Calculated properties

* K$_{2}$Sb$_{2}$STe$_{2}$Se [P1]: DFT (LDA) (remark: doubtful: it includes the strain energy of another functional's geometry) mixing enthalpy with respect to P1 K$_{2}$Sb$_{2}$SSe$_{3}$ and P1 K$_{2}$Sb$_{2}$STe$_{3}$ 14.48 meV per atom